Crystal & Space group & Case & Theory & Defect formation energy [eV] \\
\hline
MnAl2O4 spinel & Fd-3m & neutral O vacancy, O-rich & r2SCAN+U & 6.59 \\
Mg2GeSiN4 & Pmn21 & neutral N vacancy, N-rich & r2SCAN & 3.96 \\
Li$_{4}$MgZr$_{3}$N$_{6}$ & P3m1, No. 156 & neutral V$_{\mathrm{N}}$, N-rich & r2SCAN & 1.69 \\
cubic perovskite YRh$_{3}$B & - & neutral V$_{\mathrm{B}}$, B-rich & r2SCAN & 1.79 \\
ZnH(OH) & P2$_{1}$, No. 4 & neutral V$_{\mathrm{Zn}}$, Zn-rich & r2SCAN+rVV10 & 1.05 \\
Sr2SmSbO6 & P21/c & neutral O vacancy, O-rich & r2SCAN & 4.81 \\
In$_{2}$Nb$_{4}$N$_{3}$ & P$\bar{6}$m2, No. 187 & neutral V$_{\mathrm{In}}$, In-rich & r2SCAN & 1.01 \\
AgCd$_{4}$InTe$_{2}$Se$_{4}$ & C2, No. 5 & neutral V$_{\mathrm{Cd}}$, Cd-rich & r2SCAN+rVV10 & 2.54 \\
CoMnV5N7 & P3m1 & neutral N vacancy, N-rich & r2SCAN & 0.96 \\
LiSr$_{4}$AgAs$_{2}$Te$_{2}$ & Pmmn, No. 59 & neutral V$_{\mathrm{Te}}$, Te-rich & r2SCAN+rVV10 & 4.44 \\
RuTa$_{2}$O$_{6}$ & P4$_{2}$/mnm, No. 136 & neutral V$_{\mathrm{O}}$, O-rich & r2SCAN & 5.23 \\
ZnBeS$_{2}$ & I$\bar{4}$2d, No. 122 & neutral V$_{\mathrm{Zn}}$, Zn-rich & r2SCAN & 4.73 \\